* SnGeSb2Te5 in R3m, -1.2% biaxial strain in the (0001) plane: r²SCAN+rVV10 cell volume per atom 31.4 Å3/atom